PtCp adsorbed on Si-terminated PtSi(011) (axes b < a < c)
functional: rev-vdW-DF2
shortest Pt–Si bond length between adsorbate and surface: 2.35 Å
shortest bond from adsorbate Pt to surface Pt: 2.83 Å
shortest C–Si bond length between adsorbate and surface: 1.99 Å
longest carbon-carbon bond length in the adsorbate: 1.57 Å
d$_{max}$(Pt-C) within the adsorbate: 2.32 Å